Simulation summary

Within LAK on r2SCAN geometries, an O atom (bonded to 1 In, 1 Ga and 1 Zn; 3.88 Å from the defect) at interstitial H (charge -1; as a hydroxyl; nearest metals In at 2.6 Å, Zn at 2.6 Å, Ga at 3.0 Å, Ga at 3.0 Å and Ga at 3.1 Å) in amorphous InGaZnO4 with a low mass density of 5.24 g cm⁻³ (remark: such values missed their lab check; a learned potential made the glass; metals trap two of the electrons, and in HSE06 such forms are almost never as stable as charge +1) is found to have a quadrupole coupling C_Q of ¹⁷O of -3.65 MHz.

An O atom (bonded to 2 In, 1 Ga and 1 Zn; 3.03 Å from the defect) at an O vacancy holding two H (charge +2; as one H on metal and a hydroxyl; the missing O was bonded to 1 In, 1 Ga and 2 Zn; nearest metals Zn at 1.7 Å, Ga at 2.0 Å, Zn at 2.1 Å, In at 3.0 Å and Ga at 3.4 Å) in amorphous 3:1:2 indium-gallium-zinc oxide was studied in r2SCAN (remark: such values missed their lab check; a learned potential made the glass; includes a lasting rearrangement of the glass), where its quadrupole coupling C_Q of ¹⁷O equals 3.73 MHz and its field-gradient asymmetry η equals 0.81.